Crystal	Case	Functional	Remark	Additional s electron count in the atom's sphere compared with its defect-free value
amorphous In-Ga oxide (In:Ga = 1:5)	Ga atom (with a share of the trapped electrons; neighbours O at 1.90, 1.96 and 1.96 Å; nearest metal Ga at 2.48 Å; 2.41 Å from the defect) at interstitial H (charge -1; as a hydroxyl; nearest metals Ga at 2.4 Å, Ga at 2.5 Å, In at 2.6 Å, Ga at 3.0 Å and Ga at 3.1 Å)	DFT (r2SCAN)	a learned potential made the glass; metals trap two of the electrons, and in HSE06 such forms are almost never as stable as charge +1	0.10